DFT results

the gas-phase reaction IrF2 → IrF + F was studied in a collision-limit estimate on CCSD(T)//PBE0-D3(BJ) (remark: not checked against measurements; spin-orbit coupling is treated only roughly; the program warned about an electronic state), where its common logarithm of an upper bound on the high-pressure-limit rate constant in s⁻¹ at 200 °C equals -41.0, its common logarithm of an upper bound on the high-pressure-limit rate constant in s⁻¹ at 300 °C equals -30.9 and its common logarithm of an upper bound on the high-pressure-limit rate constant in s⁻¹ at 400 °C equals -23.9.
the gas-phase reaction AgCl(C2H4) → AgCl + C2H4 was studied in a collision-limit estimate on CCSD(T)//PBE0-D3(BJ) (remark: not checked against measurements), where its common logarithm of an upper bound on the high-pressure-limit rate constant in s⁻¹ at 200 °C equals 4.4, its common logarithm of an upper bound on the high-pressure-limit rate constant in s⁻¹ at 300 °C equals 6.6 and its common logarithm of an upper bound on the high-pressure-limit rate constant in s⁻¹ at 400 °C equals 8.2.
Within a collision-limit estimate on ωB97M(2)//PBE0-D3(BJ), the gas-phase reaction InH3(C2H4) → InH3 + C2H4 (remark: not checked against measurements) is found to have a common logarithm of an upper bound on the high-pressure-limit rate constant in s⁻¹ at 200 °C of 12.0, a common logarithm of an upper bound on the high-pressure-limit rate constant in s⁻¹ at 300 °C of 12.6 and a common logarithm of an upper bound on the high-pressure-limit rate constant in s⁻¹ at 400 °C of 13.0.
the gas-phase reaction ScHCl2 → ScCl2 + H was studied in a collision-limit estimate on PBE0-D3(BJ) (remark: not checked against measurements), where its common logarithm of an upper bound on the high-pressure-limit rate constant in s⁻¹ at 200 °C equals -14.4, its common logarithm of an upper bound on the high-pressure-limit rate constant in s⁻¹ at 300 °C equals -9.1 and its common logarithm of an upper bound on the high-pressure-limit rate constant in s⁻¹ at 400 °C equals -5.3.
the gas-phase reaction NiCl2(NH3) → NiCl2 + NH3 was studied in a collision-limit estimate on CCSD(T)//PBE0-D3(BJ) (remark: not checked against measurements; the program warned about an electronic state), where its common logarithm of an upper bound on the high-pressure-limit rate constant in s⁻¹ at 200 °C equals 1.6, its common logarithm of an upper bound on the high-pressure-limit rate constant in s⁻¹ at 300 °C equals 4.1 and its common logarithm of an upper bound on the high-pressure-limit rate constant in s⁻¹ at 400 °C equals 5.9.
Within a collision-limit estimate on r2SCAN-D4//PBE0-D3(BJ), the gas-phase reaction Ru(acnac)2 → Ru(acnac) + acnac (acnac: 4-methylamino-3-penten-2-onato) (remark: not checked against measurements) is found to have a common logarithm of an upper bound on the high-pressure-limit rate constant in s⁻¹ at 200 °C of -26.4, a common logarithm of an upper bound on the high-pressure-limit rate constant in s⁻¹ at 300 °C of -18.0 and a common logarithm of an upper bound on the high-pressure-limit rate constant in s⁻¹ at 400 °C of -12.1.
the gas-phase reaction CaCp2 → CaCp + Cp was studied in a collision-limit estimate on CCSD(T)//PBE0-D3(BJ) (remark: not checked against measurements), where its common logarithm of an upper bound on the high-pressure-limit rate constant in s⁻¹ at 200 °C equals -24.2, its common logarithm of an upper bound on the high-pressure-limit rate constant in s⁻¹ at 300 °C equals -16.6 and its common logarithm of an upper bound on the high-pressure-limit rate constant in s⁻¹ at 400 °C equals -11.2.
Within a collision-limit estimate on ωB97M(2)//PBE0-D3(BJ), the gas-phase reaction Y(iBu)3 → Y(iBu)2 + iBu (remark: not checked against measurements) is found to have a common logarithm of an upper bound on the high-pressure-limit rate constant in s⁻¹ at 200 °C of -11.3, a common logarithm of an upper bound on the high-pressure-limit rate constant in s⁻¹ at 300 °C of -5.7 and a common logarithm of an upper bound on the high-pressure-limit rate constant in s⁻¹ at 400 °C of -1.7.
the gas-phase reaction In(acac)3 → In(acac)2 + acac (acac: acetylacetonato) was studied in a collision-limit estimate on ωB97M(2)//PBE0-D3(BJ) (remark: not checked against measurements), where its common logarithm of an upper bound on the high-pressure-limit rate constant in s⁻¹ at 200 °C equals -19.9, its common logarithm of an upper bound on the high-pressure-limit rate constant in s⁻¹ at 300 °C equals -12.7 and its common logarithm of an upper bound on the high-pressure-limit rate constant in s⁻¹ at 400 °C equals -7.6.
Within a collision-limit estimate on ωB97M(2)//PBE0-D3(BJ), the gas-phase reaction HfCl3(Me-amd) → HfCl3 + Me-amd (Me-amd: N,N'-dimethylacetamidinato) (remark: not checked against measurements) is found to have a common logarithm of an upper bound on the high-pressure-limit rate constant in s⁻¹ at 200 °C of -36.8, a common logarithm of an upper bound on the high-pressure-limit rate constant in s⁻¹ at 300 °C of -27.1 and a common logarithm of an upper bound on the high-pressure-limit rate constant in s⁻¹ at 400 °C of -20.3.
Within a collision-limit estimate on CCSD(T)//PBE0-D3(BJ), the gas-phase reaction ReCl(CO)5 → ReCl(CO)4 + CO (remark: not checked against measurements) is found to have a common logarithm of an upper bound on the high-pressure-limit rate constant in s⁻¹ at 200 °C of 5.1, a common logarithm of an upper bound on the high-pressure-limit rate constant in s⁻¹ at 300 °C of 7.4 and a common logarithm of an upper bound on the high-pressure-limit rate constant in s⁻¹ at 400 °C of 9.0.
the gas-phase reaction GeMe3Br → GeMe3 + Br was studied in a collision-limit estimate on ωB97M(2)//PBE0-D3(BJ) (remark: not checked against measurements), where its common logarithm of an upper bound on the high-pressure-limit rate constant in s⁻¹ at 200 °C equals -25.1, its common logarithm of an upper bound on the high-pressure-limit rate constant in s⁻¹ at 300 °C equals -17.8 and its common logarithm of an upper bound on the high-pressure-limit rate constant in s⁻¹ at 400 °C equals -12.7.